[r²SCAN+rVV10] Cs2Rb3InI6 (C2/m): calculated Eg^dir = 3.80 eV, calculated band-gap energy (incl. SOC) = 3.63 eV
[r²SCAN+U+rVV10] Rb2CoMnBr6 (P-1): calculated Eg^dir = 2.58 eV